First-principles data

HSE06 (partly with r²SCAN force constants) + T-matrix and Boltzmann transport predicts that the Cu_{C} defect in C (Fd3̄m) (neutral, 3 unpaired electrons) (remark: the same calculation in r2SCAN missed its lab check; leaves out scattering by the defect's spin or reorientation; from a small supercell, whose images affect the defect strongly) has a lattice thermal conductivity at 300 K for a defect concentration of 1 × 10¹⁷ cm⁻³ of 2590 W m⁻¹ K⁻¹, a κL at 300 K with 1 × 10¹⁸ defects/cm³ of 2430 W m⁻¹ K⁻¹, a lattice thermal conductivity at 300 K for a defect concentration of 1 × 10¹⁹ cm⁻³ of 1730 W m⁻¹ K⁻¹ and a lattice contribution to the thermal conductivity at 300 K with 1 × 10²⁰ defects per cm³ of 644 W m⁻¹ K⁻¹.

HSE06 (partly with r²SCAN force constants) + T-matrix and Boltzmann transport predicts that the Si_{Ga} defect in α-Ga₂O₃ (R3̄c) (charge +1, no free-carrier scattering, 1e20 defects/cm³, averaged over directions) (remark: the same calculation in r2SCAN missed its lab check on dopants that give free carriers; the defect's scattering is probably a little low) has a phonon thermal conductivity at 300 K with mean free paths limited to 20 nm by boundary scattering of 5.39 W m⁻¹ K⁻¹, a phonon thermal conductivity at 300 K with mean free paths limited to 100 nm by boundary scattering of 8.12 W m⁻¹ K⁻¹ and a phonon thermal conductivity at 300 K with mean free paths limited to 1000 nm by boundary scattering of 11.7 W m⁻¹ K⁻¹.

HSE06 (partly with r²SCAN force constants) + T-matrix and Boltzmann transport gives the Hᵢ defect in β-SiC (charge -1, no free-carrier scattering, 1e20 defects/cm³) (remark: the same calculation in r2SCAN missed its lab check on dopants that give free carriers; the defect's scattering is probably a little low; may not be converged in the phonon mesh) a phonon thermal conductivity at 300 K with mean free paths limited to 20 nm by boundary scattering of 33.2 W m⁻¹ K⁻¹, a phonon thermal conductivity at 300 K with mean free paths limited to 100 nm by boundary scattering of 81.7 W m⁻¹ K⁻¹ and a phonon thermal conductivity at 300 K with mean free paths limited to 1000 nm by boundary scattering of 170 W m⁻¹ K⁻¹.

HSE06 (partly with r²SCAN force constants) + T-matrix and Boltzmann transport gives the Mn_{Al} defect in wurtzite AlN (P6₃mc) (charge +2, 2 unpaired electrons, no free-carrier scattering, 1e20 defects/cm³, averaged over directions) (remark: the same calculation in r2SCAN missed its lab check on dopants that give free carriers; leaves out scattering by the defect's spin or reorientation) a lattice thermal conductivity at 300 K with defect scattering from the mass difference only of 230 W m⁻¹ K⁻¹.